Calculated properties

Calculations on B2 PdCu (space group Pm-3m, no. 221) with PBE (remark: doubtful) yield a density of states N(E) averaged over approximately EF ± 0.2 eV of 0.692 states/eV per atom.

With WC, we obtain for TaCuAl2 intermetallic (space group I4/mmm, no. 139) a density of states N(E) averaged over approximately EF ± 0.2 eV of 1.115 states/eV per atom and an average band velocity magnitude at EF of 2.715 10⁵ m/s.

With r²SCAN+rVV10, we obtain for NbWSTe3 (space group P3m1, no. 156) a density of states N(E) averaged over approximately EF ± 0.2 eV of 0.626 states/eV per atom.

With LDA, we obtain for Ta2WRu (space group P4/mmm) (+1.5% uniaxial strain along [110]) a density of states N(E) averaged over approximately EF ± 0.2 eV of 0.452 states/eV per atom.

Calculations on CoPtCu intermetallic (space group P3m1, no. 156) (-0.8% biaxial strain parallel to (0001)) with LAK yield a density of states N(E) averaged over approximately EF ± 0.2 eV of 0.677 states/eV per atom, an average band velocity magnitude at EF of 4.632 10⁵ m/s, a spin polarization P close to the Fermi level of -56.03 % and a highest spin moment of any atom of 2.139 μB.

With rVV10, we obtain for Ga4SeTe5 (space group Cm) (remark: doubtful) a density of states N(E) averaged over approximately EF ± 0.2 eV of 0.316 states/eV per atom.

Calculations on Ga2NP (space group R3m, no. 160) with r2SCAN yield a density of states N(E) averaged over approximately EF ± 0.2 eV of 0.053 states/eV per atom.

Calculations on Ru2RhNi intermetallic (space group P2/m, no. 10) (P = 5 GPa) with r2SCAN yield a density of states N(E) averaged over approximately EF ± 0.2 eV of 1.240 states/eV per atom and an average band velocity magnitude at EF of 3.780 10⁵ m/s.

With PBEsol, we obtain for SiSn (space group Cm) (-2% biaxial strain in the (010) plane) a density of states N(E) averaged over approximately EF ± 0.2 eV of 0.079 states/eV per atom, an E_strain of 8.875 meV/atom and a mean biaxial stress (tension positive) of -2.514 GPa.

Calculations on Au3Cu (space group Pm-3m) with WC (remark: doubtful) yield a density of states N(E) averaged over approximately EF ± 0.2 eV of 0.332 states/eV per atom.

Calculations on TaMoN (space group P4/nmm) with PBE yield a density of states N(E) averaged over approximately EF ± 0.2 eV of 0.273 states/eV per atom.

With PBE, we obtain for CrFe3 intermetallic (space group R-3m, no. 166) (remark: not the ground state) a density of states N(E) averaged over approximately EF ± 0.2 eV of 1.396 states/eV per atom, an average band velocity magnitude at EF of 2.991 10⁵ m/s and a spin polarization P close to the Fermi level of 11.34 %.